{"formula": "hydroxylated α-Al₂O₃ (0001) facet with bridge-bonded OH at a surface concentration of 15.3/nm²", "case": "Cl atom (in ClHf; bonded to Hf) of the adsorbed product of the step O-H* + (O)2HfCl2* → (O)3HfCl* + HCl (earlier: HfCl4 binds at O-H and loses Cl as HCl, then the grafted group loses Cl as HCl to another O-H), θ = 0.73 nm⁻²", "xc": "r2SCAN ΔSCF on r2SCAN+rVV10 geometries", "remark": "not checked against measurements; the product may have lower forms", "ΔEB(Cl 2p3/2) relative to Hf-bonded Cl in HfCl₄ gas [eV]": -3.11, "Cl 2p3/2 initial-state shift vs. Hf-bound Cl in HfCl₄(g) [eV]": -2.46, "final-state relaxation contribution to the Cl 2p3/2 chemical shift from chlorine bonded to hafnium in the free HfCl₄ molecule [eV]": -0.65}
{"formula": "Si(111) slab with every first-layer Si terminated by a single OH", "case": "Cl atom (in Cl3Hf; bonded to Hf; one of 3 alike) of the adsorbed product of the step O-H* + HfCl4 → O-HfCl3* + HCl, θ = 0.87 nm⁻²", "xc": "r2SCAN ΔSCF on r2SCAN+rVV10 geometries", "remark": "not checked against measurements; an idealized termination; the product may have lower forms", "ΔEB(Cl 2p3/2) relative to Hf-bonded Cl in HfCl₄ gas [eV]": -3.15, "Cl 2p3/2 initial-state shift vs. Hf-bound Cl in HfCl₄(g) [eV]": -1.92, "final-state relaxation contribution to the Cl 2p3/2 chemical shift from chlorine bonded to hafnium in the free HfCl₄ molecule [eV]": -1.23}